Computed values

At the DFT-r2SCAN level, Ba8PtSi2O14 [#12] shows a n(Ba 5p) per atom summed over filled states of 5.9, a VBM-referenced center of mass of the occupied Ba 5p partial DOS of -11.61 eV, a n(Pt 5d) per atom summed over filled states of 7.7, a VBM-referenced center of mass of the occupied Pt 5d partial DOS of -3.32 eV, a n(Si 3p) per atom summed over filled states of 0.9 and a VBM-referenced center of mass of the occupied Si 3p partial DOS of -4.56 eV. At the r2SCAN+rVV10 level, Ca(N2H4)2(BH4)2 [C2/m] shows a n(B 2p) per atom summed over filled states of 2.8, a VBM-referenced center of mass of the occupied B 2p partial DOS of -0.82 eV, a n(N 2p) per atom summed over filled states of 3.9, a VBM-referenced center of mass of the occupied N 2p partial DOS of -3.89 eV, a n(H 1s) per atom summed over filled states of 0.7 and a VBM-referenced center of mass of the occupied H 1s partial DOS of -3.06 eV. According to DFT-r2SCAN, La3RhIn3Si2 [#189] has a n(La 5d) per atom summed over filled states of 2.2, a barycentre of the filled part of the La 5d band referenced to the Fermi energy of -2.37 eV, a n(La 4f) per atom summed over filled states of 0.2, a barycentre of the filled part of the La 4f band referenced to the Fermi energy of -1.82 eV, a n(Rh 4d) per atom summed over filled states of 8.3 and a barycentre of the filled part of the Rh 4d band referenced to the Fermi energy of -2.39 eV. At the r2SCAN+rVV10 level, Pb2O(OH)I [#12] shows a n(H 1s) per atom summed over filled states of 0.3, a VBM-referenced center of mass of the occupied H 1s partial DOS of -6.68 eV, a n(I 5p) per atom summed over filled states of 5.4 and a VBM-referenced center of mass of the occupied I 5p partial DOS of -1.30 eV. At the DFT-r2SCAN level, Ca3ScHf2As6 [#12] shows a n(Sc 3d) per atom summed over filled states of 1.7, a n(Hf 5d) per atom summed over filled states of 2.7, a n(As 4s) per atom summed over filled states of 1.7, a barycentre of the filled part of the As 4s band referenced to the Fermi energy of -10.09 eV, a n(As 4p) per atom summed over filled states of 4.3 and a barycentre of the filled part of the As 4p band referenced to the Fermi energy of -1.97 eV. According to DFT-r2SCAN, Nb2Ru3In2 [#166] has a n(In 5p) per atom summed over filled states of 2.1 and a barycentre of the filled part of the In 5p band referenced to the Fermi energy of -3.09 eV. At the DFT-r2SCAN level, RbK2Pb2F7 [C2/m] shows a n(Rb 4p) per atom summed over filled states of 6.0, a VBM-referenced center of mass of the occupied Rb 4p partial DOS of -9.58 eV, a n(K 3p) per atom summed over filled states of 6.0, a VBM-referenced center of mass of the occupied K 3p partial DOS of -12.23 eV, a n(Pb 6s) per atom summed over filled states of 1.8 and a VBM-referenced center of mass of the occupied Pb 6s partial DOS of -4.97 eV. According to r2SCAN+U, LiFeF6 [#102] has a n(Fe 3d) per atom summed over filled states of 5.4, a VBM-referenced center of mass of the occupied Fe 3d partial DOS of -5.31 eV, a n(F 2p) per atom summed over filled states of 5.5 and a VBM-referenced center of mass of the occupied F 2p partial DOS of -1.80 eV. At the DFT-r2SCAN level, Ni3Cu4Zn2 [#12] shows a n(Ni 3d) per atom summed over filled states of 9.0, a barycentre of the filled part of the Ni 3d band referenced to the Fermi energy of -1.52 eV, a n(Cu 3d) per atom summed over filled states of 9.8, a barycentre of the filled part of the Cu 3d band referenced to the Fermi energy of -3.19 eV, a n(Zn 3d) per atom summed over filled states of 10 and a barycentre of the filled part of the Zn 3d band referenced to the Fermi energy of -7.54 eV. According to DFT-r2SCAN, Ru4GaAl3 [#47] has a n(Ru 4d) per atom summed over filled states of 7.6, a barycentre of the filled part of the Ru 4d band referenced to the Fermi energy of -2.12 eV, a n(Ga 4s) per atom summed over filled states of 0.9, a barycentre of the filled part of the Ga 4s band referenced to the Fermi energy of -7.49 eV, a n(Ga 4p) per atom summed over filled states of 2.1 and a barycentre of the filled part of the Ga 4p band referenced to the Fermi energy of -3.85 eV. At the DFT-r2SCAN level, NiAlGe [#129] shows a n(Ge 4p) per atom summed over filled states of 3.0 and a barycentre of the filled part of the Ge 4p band referenced to the Fermi energy of -4.09 eV. According to DFT-r2SCAN, Pb3Ti2O7 [#139] has a n(O 2p) per atom summed over filled states of 4.9 and a VBM-referenced center of mass of the occupied O 2p partial DOS of -2.67 eV.